r2SCAN meta-GGA gives Gd3Cu3Sb4 (space group No. 220) a one-dimensional rms displacement of Gd atoms at 298 K of 0.087 angstrom, a one-dimensional rms displacement of Cu atoms at 298 K of 0.089 angstrom and a one-dimensional rms displacement of Sb atoms at 298 K of 0.077 angstrom.